DFT results

We ran DFT-r2SCAN on monoclinic InAgBa$_6$N$_2$ [Cm, No. 8] and found that its crystal density is 5.00 g/cm^3, its cohesive energy E$_c$ is 3.23 eV atom⁻¹ and its electronic DOS g(E$_F$) is 0.524 per eV per atom.

We ran DFT-r2SCAN on cubic CuRuZr$_2$ [Fm$\bar{3}$m, No. 225] and found that its crystal density is 8.29 g/cm^3, its E$_{compound}$ − E$_{competing}$ phases is 67 meV atom⁻¹, its cohesive energy E$_c$ is 5.77 eV atom⁻¹ and its electronic DOS g(E$_F$) is 0.68 per eV per atom.

When rhombohedral ZrBa$_2$TeO$_6$ [R3m, No. 160] is calculated with DFT-r2SCAN, the crystal density is 6.27 g/cm^3 and the cohesive energy E$_c$ is 5.60 eV atom⁻¹.

When rhombohedral CeSrKSbO$_6$ [R3, No. 146] is calculated with r2SCAN+rVV10, the crystal density is 5.58 g/cm^3, the E$_{compound}$ − E$_{competing}$ phases is 10 meV atom⁻¹ and the cohesive energy E$_c$ is 5.42 eV atom⁻¹.

When monoclinic GaHgBSe$_4$ [Pc, No. 7] is calculated with r2SCAN+rVV10, the crystal density is 6.14 g/cm^3, the E$_{compound}$ − E$_{competing}$ phases is 36 meV atom⁻¹ and the cohesive energy E$_c$ is 3.35 eV atom⁻¹.

We ran DFT-r2SCAN on InF3 [R-3c] and found that its crystal density is 4.78 g/cm^3 and its E$_{compound}$ − E$_{competing}$ phases is -918 meV atom⁻¹. As measured, InF3 (R-3c) has a density of 4.39 g/cm³ (hexagonal, 298 K).

When ε-TiO is calculated with r2SCAN+rVV10, the crystal density is 5.21 g/cm^3, the E$_{compound}$ − E$_{competing}$ phases is -81 meV atom⁻¹, the cohesive energy E$_c$ is 6.75 eV atom⁻¹ and the electronic DOS g(E$_F$) is 0.09 per eV per atom. As measured, TiO (phase not stated) has a density of 4.95 g/cm³ (298 K) and a cohesive energy of 1238.8 kJ/mol (standard enthalpy of atomisation at 298 K).

When monoclinic KTeSe [C2/c, No. 15] is calculated with r2SCAN+rVV10, the crystal density is 3.74 g/cm^3 and the cohesive energy E$_c$ is 2.71 eV atom⁻¹.

We ran DFT-r2SCAN on trigonal WLu$_2$O$_3$F$_6$ [P3c1, No. 158] and found that its crystal density is 5.62 g/cm^3, its E$_{compound}$ − E$_{competing}$ phases is 81 meV atom⁻¹ and its cohesive energy E$_c$ is 6.15 eV atom⁻¹.

When tetragonal AlReW [I4mm, No. 107] is calculated with DFT-r2SCAN, the crystal density is 14.79 g/cm^3, the cohesive energy E$_c$ is 6.54 eV atom⁻¹ and the electronic DOS g(E$_F$) is 0.30 per eV per atom.

When 2H-MoSe2 [P63/mmc] is calculated with r2SCAN+D4, the crystal density is 6.13 g/cm^3 and the E$_{compound}$ − E$_{competing}$ phases is 22 meV atom⁻¹. Experiment gives MoSe2 (P63/mmc) a density of 6.9 g/cm³ (2H).

When tetragonal Sn$_3$IrBa [I4mm, No. 107] is calculated with DFT-r2SCAN, the crystal density is 8.54 g/cm^3, the E$_{compound}$ − E$_{competing}$ phases is -38 meV atom⁻¹, the cohesive energy E$_c$ is 4.37 eV atom⁻¹ and the electronic DOS g(E$_F$) is 0.34 per eV per atom.

When monoclinic Sn$_2$ThTl$_2$Te$_5$ [C2/m, No. 12] is calculated with r2SCAN+rVV10, the crystal density is 7.22 g/cm^3, the E$_{compound}$ − E$_{competing}$ phases is 27 meV atom⁻¹ and the cohesive energy E$_c$ is 3.69 eV atom⁻¹.

When rhombohedral AlGaO$_3$ [R3m, No. 160] is calculated with DFT-r2SCAN, the crystal density is 5.06 g/cm^3, the E$_{compound}$ − E$_{competing}$ phases is 50 meV atom⁻¹ and the cohesive energy E$_c$ is 5.64 eV atom⁻¹.

We ran DFT-PBEsol on tetragonal GaCuPt$_2$ [P4/mmm, No. 123] and found that its crystal density is 15.75 g/cm^3 and its electronic DOS g(E$_F$) is 0.24 per eV per atom.

We ran r2SCAN+rVV10 on orthorhombic TiNa$_2$Se$_2$S [Pmmn, No. 59] and found that its crystal density is 3.53 g/cm^3, its E$_{compound}$ − E$_{competing}$ phases is 9 meV atom⁻¹ and its cohesive energy E$_c$ is 4.01 eV atom⁻¹.